Computed values

crystal & symmetry & case & functional & remark & result \\
\hline
InTi2C & R3m & lattice parameters set to MgTi2C values & DFT-HSE06 & - & density of states within about 0.2 eV of the Fermi energy 0.256 states/eV per atom; average Fermi velocity 5.349 10⁵ m/s \\
CaHg2Sb2 & P-3m1 & - & PET-OMAD-S (machine-learned potential) & without LO-TO splitting & ω_max(Γ) 145 cm⁻¹ \\